Formula, Case, Theory, Remark, "Initial-state Be 1s core-level binding-energy shift relative to the perfect crystal, averaged over 2 atoms 1.8 Å from the defect center [eV]", "Initial-state Be 1s core-level binding-energy shift relative to the perfect crystal, averaged over 2 atoms 2.3 Å from the defect center [eV]", Be 1s binding energy shift relative to defect-free bulk in the initial-state approximation (single atom 2.7 Å from the defect centre) [eV], "Initial-state Be 1s core-level binding-energy shift relative to the perfect crystal, averaged over 2 atoms 3.0 Å from the defect center [eV]", "Initial-state Be 1s core-level binding-energy shift relative to the perfect crystal, averaged over 2 atoms 3.8 Å from the defect center [eV]"
alpha-beryllia, "H at an interstitial site paired with B replacing Be (H(i)–B(Be)), charge 0", r²SCAN, "such values missed their lab check, which had only other elements", 0.73, 0.39, 0.20, 0.13, -0.49